First-principles data

PRh₃Y(100) (I4mm), 3.9 Å thick layer / r2SCAN+SOC (remark: doubtful: it includes the strain energy of another functional's geometry) / surface energy: 1.7 J/m²
YGe (Pnma), (100) surface, 15.8 Å film / optB86b-vdW (remark: doubtful: it includes the strain energy of another functional's geometry) / surface energy: 1.7 J/m²
Ti4TaRu5 (P4/mmm), (110) surface, 8.7 Å film / vdW-DF-cx (remark: doubtful: it includes the strain energy of another functional's geometry) / surface energy: 2.9 J/m²
GaPt₄Sn(101) (P4/mmm), 3.4 Å thick layer / r2SCAN / surface energy: 1.3 J/m²